With optB88-vdW//r2SCAN+rVV10, we obtain for the reaction Mo(CO)6 → Mo(CO)5* + CO at a full inhibitor layer of pivalic acid (bound by tBuCOOH + OH* → C5H9O2* + H2O; 2.8 per nm²), less one molecule per cell, on amorphous SiO2 with 4.1 OH per nm² (1.45 nm² cell) (remark: not checked against measurements; one patch of a glass that a learned potential made; the slab has a lower form) an E$_{TS}$ relative to the separated reactants of 0.48 eV, a surface reaction barrier starting from the adsorbed state of 1.39 eV, an inhibitor-induced shift in transition-state energy (inhibited minus uninhibited surface, each at its best site) of 0.33 eV, an energy of the adsorbed products relative to the separated reactants of 0.07 eV and an energy of the separated products relative to the separated reactants of 0.42 eV.
With optB88-vdW//r2SCAN+rVV10, we obtain for the reaction [C4H9O3P]H* + HfCl4 → [C4H9O3P]HfCl3* + HCl at a full inhibitor layer of butylphosphonic acid (bound by BuPO3H2 → PC4H10O3* + ½ H2; 5.9 per nm²) on bare Mo(110) (1.54 nm² cell) (remark: not checked against measurements; from a constrained structure, not a true saddle) an E$_{TS}$ relative to the separated reactants of 4.19 eV and a surface reaction barrier starting from the adsorbed state of 4.66 eV.
With optB88-vdW//r2SCAN+rVV10, we obtain for the reaction O-[C3H9Si]* + MoO2Cl2 → O-MoOCl2(O[C3H9Si])* at a full inhibitor layer of (dimethylamino)trimethylsilane (bound by SiMe3(NMe2) + H* → SiC3H9* + C2H7N; 2.7 per nm²) on amorphous Al2O3 with 7.2 OH per nm² (1.11 nm² cell) (remark: not checked against measurements; one patch of a glass that a learned potential made; the slab has a lower form) an E$_{TS}$ relative to the separated reactants of 0.45 eV, a surface reaction barrier starting from the adsorbed state of 1.23 eV and an energy of the adsorbed products relative to the separated reactants of -1.27 eV.
Calculations on the reaction Hf(MeCp)2Me(OMe) → Hf(MeCp)2(OMe)* + Me* (Hf(MeCp)2Me(OMe) = methoxo(methyl)bis(methylcyclopentadienyl)hafnium) at a full inhibitor layer of butanethiol (bound by BuSH → C4H9S* + ½ H2; 5.7 per nm²), less one molecule per cell, on clean ruthenium (0001) surface (1.57 nm² cell) with optB88-vdW//r2SCAN+rVV10 (remark: not checked against measurements; from a constrained structure, not a true saddle) yield an E$_{TS}$ relative to the separated reactants of 1.60 eV, a surface reaction barrier starting from the adsorbed state of 2.61 eV and an inhibitor-induced shift in transition-state energy (inhibited minus uninhibited surface, each at its best site) of 2.91 eV.
With ωB97M-V//r2SCAN+rVV10, we obtain for the reaction O-H* + HfCl4 → O-HfCl3* + HCl at a full inhibitor layer of pyrrole (bound by pyrrole + OH* → C4H4N* + H2O; 3.3 per nm²), less one molecule per cell, on a-HfO$_2$ with a surface OH coverage of 6.7 per nm² (1.19 nm² cell) (remark: not checked against measurements; one patch of a glass that a learned potential made) an E$_{TS}$ relative to the separated reactants of -0.85 eV, a surface reaction barrier starting from the adsorbed state of 1.60 eV, an inhibitor-induced shift in transition-state energy (inhibited minus uninhibited surface, each at its best site) of 0.75 eV, an energy of the adsorbed products relative to the separated reactants of -1.04 eV and an energy of the separated products relative to the separated reactants of -0.85 eV.
Calculations on the reaction [C4H10N]H* + Hf(NMe2)4 → [C4H10N]Hf(NMe2)3* + HNMe2 (Hf(NMe2)4 = tetrakis(dimethylamido)hafnium) at a full inhibitor layer of butylamine (bound by BuNH2 → C4H11N*; 1.7 per nm²), less one molecule per cell, on a-Si$_3$N$_4$ with 4.3 NH$_2$/nm² and 4.3 NH/nm² (1.16 nm² cell) with optB88-vdW//r2SCAN+rVV10 (remark: not checked against measurements; its edge-sharing tetrahedra may be unusually reactive; one patch of a glass that a learned potential made; the slab has a lower form) yield an E$_{TS}$ relative to the separated reactants of -0.83 eV, a surface reaction barrier starting from the adsorbed state of 0.81 eV, an energy of the adsorbed products relative to the separated reactants of -1.62 eV and an energy of the separated products relative to the separated reactants of -0.16 eV.
With optB88-vdW//r2SCAN+rVV10, we obtain for the reaction MoCl5 → MoCl4* + Cl* at a full inhibitor layer of acetylacetone (enol) (bound by Hacac + OH* → C5H7O2* + H2O; 2.0 per nm²), less one molecule per cell, on a-TiO$_2$ with a surface OH coverage of 4.1 per nm² (1.46 nm² cell) (remark: not checked against measurements; from a constrained structure, not a true saddle; one patch of a glass that a learned potential made; the true top may be higher) an E$_{TS}$ relative to the separated reactants of -0.74 eV, a surface reaction barrier starting from the adsorbed state of 0.51 eV and an inhibitor-induced shift in transition-state energy (inhibited minus uninhibited surface, each at its best site) of 0.56 eV.
With ωB97M-V//r2SCAN+rVV10, we obtain for the reaction [C2H3O2]* + MoO2Cl2 → Cl* + [C2H3O2]MoO2Cl* at a full inhibitor layer of acetic acid (bound by AcOH + OH* → C2H3O2* + H2O; 4.5 per nm²), less one molecule per cell, on hydroxylated m-ZrO$_2$($\bar{1}$11) slab carrying 4.5 bridging OH per nm² (1.33 nm² cell) (remark: not checked against measurements; from a constrained structure, not a true saddle; the constraint may raise the top) an E$_{TS}$ relative to the separated reactants of -0.29 eV and a surface reaction barrier starting from the adsorbed state of 1.95 eV.
With r2SCAN+rVV10, we obtain for the reaction TaCl5 → TaCl4* + Cl* at a full inhibitor layer of (dimethylamino)trimethylsilane (bound by SiMe3(NMe2) → SiC5H14N* + ½ H2; 2.0 per nm²) on clean tungsten (110) surface (1.48 nm² cell) (remark: not checked against measurements; the inhibitors move aside, over an unknown barrier; the top may be a constrained point on the way into the layer) an E$_{TS}$ relative to the separated reactants of -0.70 eV.
Calculations on the reaction Al-N + H2 → Al-H + H-N of one molecule with one Al-N bond in non-crystalline AlN (at one 2.04 Å bond picked for a low transition state, with the attacked Al bonded to 4 N, and the leaving N to 4 Al at angles of 87°, 114° and 116° to the bond) with rev-vdW-DF2 on r2SCAN+rVV10 geometries (remark: barely checked against measurements; a learned potential made the glass; probably about 0.2 eV too low, to judge by coupled cluster on molecules; the search is unsure in glasses with a metal) yield a transition state energy E$_{TS}$ (referenced to the free gas and pristine glass) of 0.84 eV and an activation energy relative to the molecule's lowest-energy state next to the bond of 0.40 eV.
Calculations on the reaction MoCl5 → MoCl5* (between the inhibitors) at a full inhibitor layer of butanethiol (bound by BuSH → C4H9S* + ½ H2; 6.1 per nm²), less one molecule per cell, on clean copper (111) surface (1.48 nm² cell) with rev-vdW-DF2//r2SCAN+rVV10 (remark: not checked against measurements; the top may be a constrained point on the way into the layer) yield an E$_{TS}$ relative to the separated reactants of -0.79 eV.